DFT results

YScInN3 (space group Imm2), (010) surface, 4.7 Å film by r2SCAN -> ionisation energy 3.9 eV
NbWS<sub>4</sub> (space group Cm), freestanding sheet, thickness of 2 layers by optB88-vdW -> density of states within about 0.2 eV of the Fermi energy 0.442 states/eV per atom
(100)-oriented HfThSi<sub>2</sub>O<sub>8</sub> surface (space group I-4m2), film thickness 3.4 Å by r2SCAN -> avg. NN distance r<sub>NN</sub> 1.714 Å, film thickness t from the outermost nuclear positions 2.501 Å, minimum distance between any two atoms 1.624 Å
corundum-type Ti<sub>2</sub>O<sub>3</sub> (space group R-3c), Sn on the Ti site, dopant: Sn, 25% by PBEsol (remark: doubtful) -> density of states within about 0.4 eV of the Fermi energy 0.683 states/eV per atom
(0001)-oriented alpha-quartz GeO<sub>2</sub> surface (space group P3<sub>2</sub>21), film thickness 5.7 Å by PBEsol -> ionisation energy 8.2 eV
(11-20)-oriented HgCd<sub>2</sub>ZnO<sub>4</sub> surface (space group P3m1), film thickness 3.5 Å by PBEsol -> electron affinity χ 4.2 eV
Al<sub>3</sub>GaP<sub>4</sub> (space group P-43m), Ge on the Ga site, substitution level 1/4 by PBE -> a 5.509 Å, ⟨d<sub>NN</sub>⟩ (dopant site, 4-fold coordination) 2.420 Å, ΔV<sub>atom</sub>/V<sub>atom</sub> 0.131 %
(0001)-oriented SnO<sub>2</sub> surface (space group P3<sub>2</sub>21), film thickness 6.4 Å by PBE -> calculated electronic band gap 1.4 eV [observed: bulk SnO2 (tetragonal): band gap 3.6 eV (bulk value)]
dyscrasite (Ag<sub>3</sub>Sb) (space group Pmm2), Zn on the Ag site (site 2 of 3), 4.17% Zn-doped, under -0.5% (001) epitaxial strain by PBEsol -> density of states within about 0.4 eV of the Fermi energy 0.279 states/eV per atom
SnGeSi2O8 (space group Immm) by MACE-MPA-0 (machine-learned potential) -> formation energy per atom -2.2 eV/atom
ZrTiN<sub>2</sub> (space group P4/mmm) by PW91 -> density of states within about 0.4 eV of the Fermi energy 0.396 states/eV per atom
Zr3Ni3Sb4 (space group I-43d), neutral Ni-on-Zr antisite, 40-atom cell by PBEsol -> average outward displacement of the defect's nearest neighbors 0.004 Å, largest displacement magnitude among host-lattice atoms 0.275 Å
Al<sub>2</sub>AsSb (space group C222), neutral Sb vacancy (site 1 of 2), 24-atom supercell, referenced to the pure elements by PBE (remark: doubtful: it includes the strain energy of another functional's geometry) -> formation energy 3.1 eV
(001)-oriented PbWS<sub>4</sub> surface (space group I4<sub>1</sub>/a), film thickness 3.9 Å by PBEsol -> electron affinity χ 4.9 eV
(111)-oriented cubic Ag<sub>2</sub>O surface, film thickness 8.1 Å by PBE+D3(BJ) -> electron affinity χ 4.6 eV
CdZnTe2 (space group P1), Al substituting for Zn (site 2 of 2), 1 in 8 by r2SCAN (remark: doubtful) -> ΔE<sub>sub</sub> 1.3 eV
(010)-oriented IrPtGeSi surface (space group Pmn2<sub>1</sub>), film thickness 11.0 Å by MACE-MPA-0 (machine-learned potential) -> surface energy per unit area 1.4 J/m^2
MoTe<sub>4</sub>Br (space group P-1), freestanding sheet, number of layers: 1 by HSE06@PBE -> electron affinity χ 3.8 eV
SnSSe (space group P2<sub>1</sub>/m), freestanding sheet, thickness of 2 layers by HSE06 -> calculated minimum vertical band gap 1.611 eV
WP, thin (100)-oriented layer, thickness t ≈ 9 Å by AM05 -> density of states within about 0.2 eV of the Fermi energy 0.561 states/eV per atom
Hf<sub>2</sub>ZrS<sub>2</sub>Se<sub>4</sub> (space group Cm) by TPSS (remark: doubtful: it includes the strain energy of another functional's geometry) -> formation energy per atom -1.5 eV/atom
Cd2I3Cl (space group R-3m), sheet, 2 layers by r2SCAN+D3(BJ) -> calculated electronic band gap 2.5 eV
(100)-oriented Ga<sub>6</sub>P<sub>5</sub>As surface (space group C2), film thickness 17.6 Å by PBEsol -> ionisation energy 5.2 eV
sellaite (MgF<sub>2</sub>), (001) slab, film thickness 6.2 Å by LDA -> electron affinity χ 2.4 eV
Zn<sub>2</sub>InAl<sub>2</sub>GaO<sub>8</sub> (space group Cm) by PBE -> formation energy per atom -2.0 eV/atom
In<sub>3</sub>GaAlSb<sub>5</sub> (space group R3m), Pb on the In site (site 2 of 3), substitution level 1/12 by LDA -> calculated energy of the lowest unoccupied state relative to the highest occupied state 0.000 eV
GeSi<sub>3</sub>C<sub>3</sub>Sn (space group P3m1) by r2SCAN -> formation energy per atom 0.4 eV/atom
(110)-oriented half-Heusler ScAuSn surface (space group F-43m), film thickness 16.1 Å by LAK (remark: doubtful: it includes the strain energy of another functional's geometry) -> surface energy per unit area 1.2 J/m^2
(110)-oriented AgCuAl<sub>2</sub> surface (space group P4mm), film thickness 4.0 Å by PBEsol -> surface energy per unit area 1.2 J/m^2
Mn<sub>2</sub>Fe<sub>3</sub>Ni<sub>7</sub> (space group Fmmm), Ag on the Ni site (next to 4 Fe, 4 Mn and 4 Ni), dopant: Ag, 14.3% by r2SCAN+rVV10 -> density of states within about 0.4 eV of the Fermi energy 0.642 states/eV per atom, electron spin polarization in an energy window around E<sub>F</sub> -56.33 %, net magnetic moment of the simulation cell (spin only) 21.17 Bohr magnetons, largest local spin magnetic moment μ<sub>spin</sub> 3.677 Bohr magnetons
Y<sub>4</sub>P<sub>2</sub>Se<sub>2</sub>S (space group P-42m) by r2SCAN (remark: doubtful: it includes the strain energy of another functional's geometry) -> energy relative to the composition-weighted average of Y<sub>4</sub>P<sub>2</sub>Se<sub>3</sub> and Y<sub>4</sub>P<sub>2</sub>S<sub>3</sub> in their P-43m forms -1.723 meV per atom
(110)-oriented NbW<sub>2</sub>CrP<sub>2</sub> surface (space group P4mm), film thickness 9.0 Å by r2SCAN (remark: doubtful) -> work function Φ 4.7 eV